Calculated properties

Compound; Symmetry; Case; expt.; Method; Remark; Result
AlB2N2P; Cm, no. 8; -; -; LDA; doubtful: it includes the strain energy of another functional's geometry; formation energy from the elements -0.6 eV per atom
elpasolite Cs2NaInF6; -; Ca-on-Na substitution, substitution level 1/4; -; WC; doubtful; "total magnetic moment per cell 0.371 μB; maximum spin magnetic moment on a single atom 0.030 μB"
LiSbF2Br2; Pmn2_1, no. 31; (100) slab, film thickness 5.9 Å; -; PBE0@PBE; -; VBM depth below vacuum 7.0 eV
TiPN3; C2/c; Si substituting for P, 1 in 8; -; PBEsol; doubtful: the cells may differ in a second way, such as a distortion that only some of them made, so their differences needn't come from the stated change; "a 9.336 Å; b lattice parameter 8.666 Å; unit cell dimension c 4.978 Å; volumetric strain based on volume per atom 0.714 %"
ordered Mg0.5Zn0.5S0.5Se0.5; P3m1, no. 156; neutral Zn monovacancy, calculated in a cell of 36 atoms; -; HSE06; -; "calculated largest spacing between adjacent energy levels near the Fermi level 2.619 eV; calculated energy separation between the highest filled and lowest empty states 0.411 eV"
Fe3Ni2; R-3m, no. 166; -; Fe0.6Ni0.4 (alloy, Fm-3m): ordered moment = 2.44 μB (polycrystal, for Fe, 298 K, disordered, neutron scattering); LDA; -; "density of states within about 0.2 eV of the Fermi energy 1.278 states/eV per atom; spin polarization near the Fermi level -71.85 %; maximum spin magnetic moment on a single atom 2.652 μB"
ordered GaTe0.5Se0.25S0.25; Pm, no. 6; free-standing 2D crystal, 2-layer; -; HSE06@PBE; doubtful; VBM depth below vacuum 5.6 eV
CuAl7; Cmmm; neutral Al vacancy (next to 11 Al and 1 Cu), 32-atom cell; -; PBE; -; density of states within about 0.4 eV of the Fermi energy 0.392 states/eV per atom
SnSSe; P63mc; sheet, 1 layer; -; rev-vdW-DF2; doubtful; VBM depth below vacuum 6.6 eV
hafnium nitride bromide; -; neutral N monovacancy in a sheet, calculated in a cell of 24 atoms; -; PW91; doubtful; workfunction 3.6 eV
ordered In0.375Ga0.625N; P3m1, no. 156; Zn-on-In substitution (site 2 of 3), Zn doping level: 11.1%; -; PBE; -; "calculated largest spacing between adjacent energy levels near the Fermi level 0.320 eV; calculated energy separation between the highest filled and lowest empty states 0.000 eV"
In4Ga6ScAlN12; Cm, no. 8; -; -; mBJ; doubtful; hole effective mass (harmonic mean over directions) 0.600 mₑ
palladium diphosphide; C2/c, no. 15; (001) slab, film thickness 7.5 Å; -; HSE06; doubtful: the step to a band edge, which was taken from another method's bands, may not hold here; workfunction 5.2 eV
rocksalt lead monoselenide; Fm-3m, no. 225; (110) slab, film thickness 13.2 Å; bulk PbSe (NaCl type, Fm-3m): band gap = 0.26 eV (at L); HSE06; -; calculated bandgap energy 1.5 eV
LiCuS; P4_2/mmc, no. 131; -; -; PET-OMat-S (machine-learned potential); -; "arithmetic mean of the Voigt and Reuss shear moduli 32.78 GPa; Hill-averaged Young's modulus 85.01 GPa; elastic stiffness coefficient c11 110.3 GPa; elastic stiffness coefficient c12 42.41 GPa; elastic stiffness coefficient c13 52.58 GPa; elastic stiffness coefficient c33 111.4 GPa"
hcp elemental cadmium; -; (0001) slab, film thickness 7.9 Å; Cd (phase not stated): mean surface energy = 0.675 J/m² (563 to 573 K); PBE; -; surface energy per unit area 0.3 J m⁻²
Ta3Ge4Si2; C2, no. 5; -; -; PBEsol; -; shortest interatomic contact 2.547 Å
LuLaTe6; Amm2, no. 38; -; -; PBE+D3(BJ); -; cell volume per atom 30 Å³ per atom
CdI2-type magnesium dibromide; -; S-on-Br substitution, biaxial ε_∥ = -0.5% on (0001), doping level 1/18; -; PET-OMat-S+D3(BJ) (machine-learned potential); -; substitution energy 2.3 eV
InGa2Sb3; P3m1, no. 156; neutral Ga monovacancy (site 2 of 2), 24-atom supercell, referenced to the pure elements; -; PBE; doubtful; energy of formation 2.0 eV
ordered Hf0.5Zr0.5Au2; C2/m, no. 12; (100) slab, film thickness 13.1 Å; -; PBEsol; -; calculated bandgap energy 0.0 eV
tiemannite (mercury(II) selenide); -; (110) slab, film thickness 11.1 Å; HgSe (F-43m): ionisation energy = 5.8 eV (photoelectric threshold); TPSS; -; VBM depth below vacuum 5.3 eV
ordered IrSi0.25Ge0.75; R3, no. 146; Ga-on-Si substitution, substitution level 1/4; -; r2SCAN; doubtful; density of states within about 0.4 eV of the Fermi energy 0.233 states/eV per atom
AuSbO4; C2/c; -; -; PBEsol; doubtful; conduction-band effective mass 3.10 mₑ
Mg3Zn5O8; Cm; -; -; HSE06; -; "calculated largest spacing between adjacent energy levels near the Fermi level 3.334 eV; calculated energy separation between the highest filled and lowest empty states 3.334 eV"
4H-carborundum; P6_3mc, no. 186; N-on-C substitution (site 2 of 2), N doping level: 6.25%; -; HSE03; doubtful; "total magnetic moment per cell 0.500 μB; maximum spin magnetic moment on a single atom 0.007 μB"
Al5As2Sb3; I-4m2; (100) surface, 4.2 Å film; -; PBEsol; -; E_vac − E_CBM 3.9 eV
Mn2IrGe; F-43m, no. 216; (110) slab, film thickness 4.1 Å; -; r2SCAN; doubtful: it includes the strain energy of another functional's geometry; surface energy per unit area 0.7 J m⁻²
Mg7Ge7C2N12; P-1, no. 2; near configuration; -; PBEsol; doubtful; calculated largest spacing between adjacent energy levels near the Fermi level 0.802 eV
zincblende Si0.5Ge0.5; F-43m, no. 216; -; -; PBEsol; -; bulk elastic modulus 81 GPa
KCd4P3; R-3m, no. 166; neutral P monovacancy (4-fold site), 32-atom supercell at -3% (0001) epitaxial strain; -; PBEsol; -; "average outward movement of the atoms coordinating the defect site -0.110 Å; maximum displacement of a host atom from its unrelaxed position 0.238 Å"
GaBAl6N8; F-43m, no. 216; -; -; PBE+D3; -; calculated bandgap energy 3.2 eV